| compound | case | functional | remark | thermodynamically stable charge state with EF at the valence band maximum of amorphous InGaZnO₄ [e] | most stable charge state when EF lies at the CBM of a-InGaZnO₄ [e] |
|---|---|---|---|---|---|
| defect complex of an oxygen vacancy and an added hydrogen atom near the a-Al₂O₃/a-InGaZnO₄ heterointerface | 2.5 angstroms inside the InGaZnO₄ (amorphous) from interface 2 | TASK | one site in one model; shallow levels aren't counted; the passivant doesn't stay bonded at the defect; includes a wider rearrangement of the stack; its depth differs with its charge | 3 | 1 |
| an O vacancy with 2 N in place of 2 O beside it near the interface of amorphous SiO2 on amorphous InGaZnO4 (model 2) | 0.4 Å into the amorphous SiO2 from interface 1 | r2SCAN | one site in one model; shallow levels aren't counted; a nearby site is lower; a lower state of another sort isn't counted; includes a wider rearrangement of the stack | 1 | 0.00 |